DFT results

crystal & space group & theory & average electron effective mass [m_e] \\
\hline
ordered AlAs0.2Sb0.8 & #44 & HSE12s+SOC & 0.38 \\